crystal; space group; functional; remark; formation energy [eV per atom]
ReS6Se2W3; P3m1; PBE; doubtful: it includes the strain energy of another functional's geometry; -0.59
LiNi6Sn4; R-3m; PBE; -; -0.22
Cu2NiTe3; P-6m2; SevenNet-0 (machine-learned potential); -; -0.01
CNbPW; Pmma; PBE; doubtful: it includes the strain energy of another functional's geometry; -0.18
Ge3NbSi3W2; I4mm; PBEsol; -; -0.30
BaCPd2S; P4mm; PET-MAD-S 1.6 (machine-learned potential); -; -0.33
Zr4SSeTe6; Pm; WC; doubtful: it includes the strain energy of another functional's geometry; -0.95
WVS4; P-6m2; r²SCAN; doubtful: it includes the strain energy of another functional's geometry; -0.98
Cu5Mg3S7Se; P3m1; MACE-MPA-0 (machine-learned potential); -; -0.58
Bi2O8SbV; I-4; PBE; -; -1.58
S3SeVW; P3m1; PBE+D3(BJ); -; -0.88
InBi; Pmmn; PBE+D4; -; 0.01
MgO7Si2Sn; C2; r²SCAN; -; -2.71
CaCo2O3; Pmmn; PBE+U; -; -1.86
Al7Co2Cu3Ru2; P4mm; PBE; -; -0.45
Fe3Ni4Pd4Pt; Pmm2; PBE; -; -0.09